First-principles data

## Al2CuLi3O6 (C2/m)
r2SCAN shifted to the HSE06 gap results
n(0): 1.98
ε∞: 3.91
real refractive index (589 nm): 2.09
birefringence Δn at long wavelengths: 0.165
Δn(589 nm): 0.213
Abbe no.: 10